* NiAgGa4 in P4/mmm, #123, -2% uniaxial strain along [001]: DFT-r2SCAN lattice constant a 4.044 Å, lattice constant c 6.137 Å, density 7.369 g/cm³, mean distance to the nearest neighbour 2.466 Å, shortest distance from Ni to its first shell of neighbours 2.427 Å, longest distance from Ni to its first shell of neighbours 2.427 Å
* Hf4ScGaN2 in P-6m2, #187, -1% uniaxial strain along [1-100]: DFT-r2SCAN lattice constant a 3.200 Å, lattice constant c 14.67 Å, density 10.87 g/cm³, mean distance to the nearest neighbour 2.426 Å, shortest distance from Hf to its first shell of neighbours 2.209 Å, longest distance from Hf to its first shell of neighbours 2.271 Å